Simulation summary

WC predicts that B1 GeC (remark: doubtful) has a DOS near E$_F$ (about ±0.4 eV) of 0.369 states/eV per atom.
PBEsol predicts that Ni$_\text{Ir}$ in Ir$_2$Pd [#139] (1-in-18 doping, with -0.8% equibiaxial strain parallel to (001)) has a substitutional energy of 0.01 eV.
PBE gives V$_\text{Sc}^{×}$ in ScInO$_3$ [#155] (40-atom host supercell, chemical potentials taken from the elemental phases) a formation enthalpy of 13.20 eV.
PBE gives a ScInN$_2$(11$\bar{2}$0) slab [#166] (8.2-Å-thick slab) a nearest-neighbor distance averaged over all atoms of 2.193 Å, a slab thickness d between the centres of the outermost atoms of 6.554 Å and a shortest interatomic distance of 2.087 Å.
Experiment gives bulk AlN (wurtzite, P63mc) a band gap of 6.2 eV (300 K, direct). HSE06@PBE gives the (11-20) surface of wurtzite AlN [P63mc] (7.8 Å film) a calculated VBM–CBM gap of 3.94 eV.
LDA gives a CdZnSSe(010) slab [#26] (21.1-Å-thick slab) an ionization energy of 5.87 eV.
PBEsol gives Se$_\text{As}$ (next to 1 Al, 1 Ga and 2 In) in InGa$_2$AlAs$_4$ [#6] (Se doping level: 12.5%) a lattice constant a of 7.098 Å, a cell length b of 4.077 Å, a lattice constant c of 7.158 Å, an average distance from the dopant site to its 4 nearest neighbors of 2.619 Å and a relative change in mean atomic volume of 1.544 %.
PBE gives CoAgAs$_2$ [#164] a volume of 17.2 A^3/atom.
r2SCAN predicts that a neutral O interstitial in wurtzite CdSe [P63mc] (36-atom cell, Se-rich) (remark: doubtful: it includes the strain energy of another functional's geometry) has a formation enthalpy of 0.26 eV.
PBE predicts that a Pd$_2$Ni$_3$(001) slab [#71] (6.8-Å-thick slab) has a nearest-neighbor distance averaged over all atoms of 2.490 Å, a slab thickness d between the centres of the outermost atoms of 5.081 Å and a shortest interatomic distance of 2.420 Å.
PBE gives a (0001) film of FeRu3 (about 8 Å thick, with Pd for the outermost Fe) a magnetic moment per atom of 0.10 μ_B/atom.
MACE-MPA-0+D3(BJ) (machine-learned potential) predicts that TiSiN2O [Cc] (remark: doubtful: it relaxed to a cell whose proportions differ from the given one's by over 8%) has a G$_{Hill}$ of 51.17 GPa, a Young's modulus E in the Hill approximation of 132.2 GPa, a Poisson's ratio ν$_H$ in the Hill approximation of 0.292, a longitudinal acoustic velocity (polycrystalline average) of 7.653 km s⁻¹, a v$_t$ (polycrystal) of 4.146 km s⁻¹ and a Debye temperature Θ$_D$ from the average sound velocity of 580.1 K.